Simulation summary

With DD-RSH-CAM + a hydrogenic model with r2SCAN's band mass, we obtain for the point defect Al_Si in 3C-CSi in F4̄3m (remark: this method missed its lab check) a transition level above valence band (0/-1) of 0.18 eV and a transition level below conduction band (0/-1) of 2.26 eV. In the lab, CSi (3C, F-43m) shows a defect level above the valence band of 250 meV, or 0.25 eV (for Al, acceptor, Si site). In the lab, CSi (β, F-43m) shows a defect level above the valence band of 200 meV (for Al, acceptor).
With HISS, we obtain for the point defect V_N in sinoite (N₂OSi₂) (net spin 1 μB at charge 0 and 0 μB at charge -1) (remark: the same atoms are lower as another defect; this method missed its lab check) a transition level above valence band (0/-1) of 4.20 eV and a transition level below conduction band (0/-1) of 3.23 eV.
With DD-RSH-CAM, we obtain for the point defect Sn_Zr in zircon-type O₄SiZr a transition level above valence band (0/-2) of 5.87 eV and a transition level below conduction band (0/-2) of 2.11 eV.
Calculations on the point defect Ru_B in monoclinic Al₇BN₈ in Cm (an ordered alloy) with DFT-HSE06 (remark: less sure for a partly filled d or f shell; the host's gap may be too narrow) yield a transition level above valence band (-1/-2) of 3.94 eV and a transition level below conduction band (-1/-2) of 1.11 eV.
With DFT-r2SCAN, we obtain for an extra Al atom in amorphous hydrogenated SiC (SiC:H) containing 42% H (mean over cells' lowest sites) (remark: not checked against measurements; the glass is a bond-switching model; a charge between them is left out, as it didn't stay on the guest; inside a band) a transition level above valence band (+3/+1) of -0.40 eV.
Calculations on Bi on Se's site in free-standing monolayer 2H-WSe2 with r2SCAN+rVV10 (remark: such values missed their lab check) yield a transition level above valence band (+1/0) of -0.19 eV, a transition level below conduction band (+1/0) of 1.89 eV, a transition level relative to the vacuum level (+1/0) of -5.54 eV, a transition level above valence band (0/-1) of 0.66 eV, a transition level below conduction band (0/-1) of 1.04 eV and a transition level relative to the vacuum level (0/-1) of -4.68 eV.
With r2SCAN with HSE06 band edges, we obtain for the point defect La_Al in monoclinic Al₇N₈Sc in Cm (an ordered alloy, on the 2a site with 4 N neighbours at a mean 1.91 Å) (remark: less sure for a partly filled d or f shell; a charge may not be stable; the host's gap may be too narrow) a transition level above valence band (0/-1) of 5.28 eV and a transition level below conduction band (0/-1) of 0.06 eV.
With rev-vdW-DF2, we obtain for single Bi adatom on a freestanding 1T-HfSe₂ monolayer (remark: depends on the cell's size; such values missed their lab check) a transition level above valence band (0/-1) of 0.77 eV, a transition level below conduction band (0/-1) of -0.20 eV and a transition level relative to the vacuum level (0/-1) of -4.92 eV.
With DD-r2SCAN, we obtain for the point defect Be_In in c-In₂O₃ (on the In site with 6 O neighbours at a mean 2.19 Å, net spin 1 μB at charge 0 and 0 μB at charge -1) (remark: the same atoms are lower as another defect) a transition level above valence band (0/-1) of 1.72 eV and a transition level below conduction band (0/-1) of 1.80 eV.
With dielectric-dependent range-separated hybrid r2SCAN, we obtain for Co on Hf's site in free-standing monolayer 1T-HfS2 (remark: such values missed their lab check) a transition level above valence band (+1/0) of 0.65 eV, a transition level below conduction band (+1/0) of 2.40 eV, a transition level relative to the vacuum level (+1/0) of -6.84 eV, a transition level above valence band (0/-1) of 0.99 eV, a transition level below conduction band (0/-1) of 2.07 eV and a transition level relative to the vacuum level (0/-1) of -6.51 eV.
With DD-r2SCAN, we obtain for the point defect Pᵢ in 3C-GaP (in its lowest form at each charge) (remark: not checked against measurements) a transition level above valence band (+1/0) of 1.16 eV, a pressure coefficient of the transition level's height above the valence band (+1/0) of -9 meV/GPa and a pressure coefficient of the transition level's depth below the conduction band (+1/0) of -9 meV/GPa.
With DFT-HSE06, we obtain for Zr on W's site beside an adatom of H in free-standing monolayer 2H-WS2 (remark: the same atoms are lower as another defect; such values missed their lab check) a transition level above valence band (0/-1) of 0.82 eV, a transition level below conduction band (0/-1) of 1.54 eV and a transition level relative to the vacuum level (0/-1) of -5.29 eV.
With HISS, we obtain for interstitial Li in alpha-quartz SiO2 in P3221 (net spin 0 μB at charge +1 and 1 μB at charge 0) (remark: one charge is never the lowest (negative U); this method missed its lab check) a transition level above valence band (+1/0) of 8.34 eV and a transition level below conduction band (+1/0) of 0.64 eV.
Calculations on the point defect Hᵢ in cubic TeZn in F4̄3m (in its lowest form at each charge) with DFT-r2SCAN (remark: not checked against measurements) yield a transition level above valence band (+1/-1) of 0.82 eV, a pressure coefficient of the transition level's height above the valence band (+1/-1) of -42 meV/GPa and a pressure coefficient of the transition level's depth below the conduction band (+1/-1) of 143 meV/GPa.
With r2SCAN with HSE06 band edges, we obtain for interstitial N in ZnInGaO4 in R3m (remark: a lower state may be missing; an unsure finite-size correction; a charge may not be stable; the host's gap may be too narrow) a transition level above valence band (+3/+2) of 0.90 eV and a transition level below conduction band (+3/+2) of 2.13 eV.
Calculations on the point defect Ru_B in zinc-blende BP in F4̄3m with DD-RSH-CAM (remark: less sure for a partly filled d or f shell) yield a transition level above valence band (+1/0) of 1.20 eV, a transition level below conduction band (+1/0) of 0.75 eV, a transition level above valence band (0/-1) of 1.66 eV and a transition level below conduction band (0/-1) of 0.29 eV.
With r2SCAN+rVV10 + spin-orbit coupling, we obtain for single Sb adatom on a freestanding 1T-ZrSe₂ monolayer (remark: depends on the cell's size; such values missed their lab check) a transition level above valence band (0/-1) of 0.76 eV, a transition level below conduction band (0/-1) of -0.07 eV and a transition level relative to the vacuum level (0/-1) of -5.08 eV.
With DFT-r2SCAN, we obtain for the point defect As_Ga in zinc-blende AsGa in F4̄3m (net spin 1 μB at charge +1 and 0 μB at charge 0) (remark: this level is far from its measurements; this method missed its lab check) a transition level above valence band (+1/0) of 0.59 eV and a transition level below conduction band (+1/0) of 0.37 eV.
Calculations on the point defect Wᵢ in ferroelectric LiNbO₃ with DD-RSH-CAM (remark: a lower state may be missing; spin-orbit coupling matters here, and is left out; less sure for a partly filled d or f shell; an unsure finite-size correction; the guest may have taken a host atom's site; this method missed its lab check) yield a transition level above valence band (+6/+5) of 3.89 eV and a transition level below conduction band (+6/+5) of 2.40 eV.
With DFT-HSE06, we obtain for the point defect V_O in baddeleyite (O₂Zr) (in its lowest form at each charge) (remark: its two charges lie on unlike sites or axes; not checked against measurements) a transition level above valence band (+1/0) of 4.06 eV, a pressure coefficient of the transition level's height above the valence band (+1/0) of 3 meV/GPa and a pressure coefficient of the transition level's depth below the conduction band (+1/0) of -6 meV/GPa.
Calculations on substitutional Ba on the Mo site in freestanding 2H-MoS₂ monolayer with rev-vdW-DF2 (remark: the same atoms are lower as another defect; such values missed their lab check) yield a transition level above valence band (+1/0) of 0.12 eV, a transition level below conduction band (+1/0) of 1.61 eV, a transition level relative to the vacuum level (+1/0) of -6.04 eV, a transition level above valence band (0/-1) of 1.01 eV, a transition level below conduction band (0/-1) of 0.72 eV and a transition level relative to the vacuum level (0/-1) of -5.15 eV.
With DFT-HSE06, we obtain for the point defect Ni_La in hexagonal La₂O₃ (remark: less sure for a partly filled d or f shell; r2SCAN misplaces the host's 4f levels; the host's gap may be too narrow; this method missed its lab check) a transition level above valence band (+2/0) of 1.29 eV, a transition level below conduction band (+2/0) of 3.98 eV, a transition level above valence band (0/-1) of 1.46 eV, a transition level below conduction band (0/-1) of 3.82 eV, a transition level above valence band (-1/-2) of 3.50 eV and a transition level below conduction band (-1/-2) of 1.78 eV.
Calculations on Cd on Ta's site in B-Ta2O5 in C2/c with r2SCAN with HSE06 band edges + a polaron self-interaction correction (remark: the host's gap is unsure; the carriers probably lie mostly on the host's atoms) yield a transition level above valence band (+1/-2) of 1.43 eV, a transition level below conduction band (+1/-2) of 3.31 eV, a transition level above valence band (-2/-3) of 1.44 eV and a transition level below conduction band (-2/-3) of 3.30 eV.
Calculations on C on Zr's site in HfZrO4 in P21 (an ordered alloy) with r2SCAN with HSE06 band edges (remark: the host's gap may be too narrow) yield a transition level above valence band (-2/-3) of 4.77 eV and a transition level below conduction band (-2/-3) of 0.94 eV.